crystal & case & theory & remark & result \\
\hline
aqueous equilibrium [SiF4(OH)]⁻ + HF ⇌ [SiF5(H2O)]⁻ & - & LC-ωPBE-D3(BJ)/SMD//B3LYP-D4 with no outer waters & not checked against measurements, and ωB97M-V/SMD's mean absolute error on binding constants is 8.1 log units & log10 of the equilibrium constant at 25 °C 3.7 \\
the aqueous equilibrium [NbO(OH)3(H2O)2] + C2H5NO2 ⇌ [NbO(C2H4NO2)(OH)2(H2O)] + 2 H2O & ligand, in any protonation state: glycinate & ωB97M-V/SMD//B3LYP-D4 with 12 explicit outer waters & not checked against measurements, and ωB97M-V/SMD's mean absolute error on binding constants is 1.8 log units & log10 of the equilibrium constant at 25 °C 1.1; standard Gibbs energy of reaction at 25 °C -6.0 kJ/mol \\
aqueous conversion of [VO2(H2O)4]⁺ and H4SiO4 into [VO(H3SiO4)(OH)(H2O)3]⁺ and H2O & ligand, in any protonation state: silicate & ωB97M-V/SMD//B3LYP-D4 with 12 explicit outer waters & not checked against measurements, and ωB97M-V/SMD's mean absolute error on binding constants is 1.8 log units & log10 of the equilibrium constant at 25 °C -3.2; standard Gibbs energy of reaction at 25 °C 18.3 kJ/mol \\
reaction [NbO(OH)4(H2O)]⁻ + C2H4O2 ⇌ [NbO(C2H3O2)(OH)3(H2O)]⁻ + H2O in aqueous solution & ligand, in any protonation state: acetate & PBE0-D3(BJ)/SMD//B3LYP-D4 with no outer waters & not checked against measurements, and ωB97M-V/SMD's mean absolute error on binding constants is 8.1 log units & log10 of the equilibrium constant at 25 °C 5.8 \\
the aqueous equilibrium [WO2(OH)2(H2O)2] + C6H6O ⇌ [WO2(C6H5O)(OH)(H2O)2] + H2O & ligand, in any protonation state: phenolate & PBE0-D3(BJ)/SMD//B3LYP-D4 with no outer waters & not checked against measurements, and ωB97M-V/SMD's mean absolute error on binding constants is 8.1 log units & log10 of the equilibrium constant at 25 °C -1.5 \\
reaction [Sb(OH)4]⁻ + HF ⇌ [SbF(OH)3]⁻ + H2O in aqueous solution & - & LC-ωPBE-D3(BJ)/SMD//B3LYP-D4 with no outer waters & not checked against measurements, and ωB97M-V/SMD's mean absolute error on binding constants is 8.1 log units & log10 of the equilibrium constant at 25 °C 12.7 \\
aqueous equilibrium [Sb(OH)4]⁻ + C2H2O4 ⇌ [Sb(C2O4)(OH)2]⁻ + 2 H2O & ligand, in any protonation state: oxalate & PBE0-D3(BJ)/SMD//B3LYP-D4 with no outer waters & not checked against measurements, and ωB97M-V/SMD's mean absolute error on binding constants is 8.1 log units & log10 of the equilibrium constant at 25 °C 19.8 \\
aqueous equilibrium [Ti(OH)4(H2O)2] + H3P2O7⁻ + H⁺ ⇌ [TiO(H2P2O7)(H2O)3] + 2 H2O & ligand, in any protonation state: pyrophosphate & ωB97M-V/C-PCM//B3LYP-D4 with no outer waters and a literature proton hydration energy & not checked against measurements, and ωB97M-V/SMD's mean absolute error on binding constants is 8.1 log units & log10 of the equilibrium constant at 25 °C 13.6 \\